First-principles data

Zn(NO3)2 [R3] by r2SCAN+rVV10 → electrons per atom (filled shells, Zn 3d) 10, band centre from the valence band top (filled shells, Zn 3d) -4.85 eV, electrons per atom (filled shells, N 2p) 1.8, band centre from the valence band top (filled shells, N 2p) -8.22 eV, electrons per atom (filled shells, O 2p) 4.5, band centre from the valence band top (filled shells, O 2p) -3.61 eV